Calculated properties

Mg7In [Fm-3m], Pb substituting for In, 1 in 8
functional: r2SCAN+SOC
remark: doubtful: it includes the strain energy of another functional's geometry
substitutional energy: 0.13 eV

SrCaZnAs₂ [Cmc2₁, #36], (010) face, 8.2 Å thick film
functional: PBEsol
theoretical smallest direct gap: 0.451 eV

Y3Ir2In4 [P-6], neutral Y vacancy, 27-atom cell
functional: r²SCAN
average outward breathing displacement of the defect's nearest neighbours: -0.090 angstrom
largest displacement of a host atom: 0.334 angstrom

RbSnCl3 [Amm2], (010) surface, 15.2 Å film
functional: MS0
remark: doubtful: the cells may differ in a second way, such as a distortion that only some of them made, so their differences needn't come from the stated change
conduction band minimum below the vacuum level: 2.84 eV